Calculated properties

When Cu$_2$CdSiSeS$_3$ (space group Cm) (at a temperature of 600 K) is calculated with r2SCAN meta-GGA, the 50% thermal conductivity accumulation frequency is 31 1/cm and the 90% thermal conductivity accumulation frequency is 58 1/cm.

We ran r2SCAN+rVV10 on PdGeSe$_3$ (space group C2/m) (at a temperature of 300 K) and found that its 50% thermal conductivity accumulation frequency is 54 1/cm and its 90% thermal conductivity accumulation frequency is 109 1/cm.

When Ca$_4$BiNTe (space group Cmcm) (at a temperature of 600 K) is calculated with r2SCAN+rVV10, the 50% thermal conductivity accumulation frequency is 37 1/cm and the 90% thermal conductivity accumulation frequency is 224 1/cm.

When CoPtRuO$_6$ (space group P-31c) (at a temperature of 600 K) is calculated with r2SCAN+U, the 50% thermal conductivity accumulation frequency is 76 1/cm and the 90% thermal conductivity accumulation frequency is 187 1/cm.